Crystal; Symmetry; System; Method; Unpaired electrons outside 4f shells (charge +1); Unpaired electrons outside 4f shells (charge 0)
AlN; F-43m; Pr on Al's site; r2SCAN with HSE06 band edges; 1; 0.00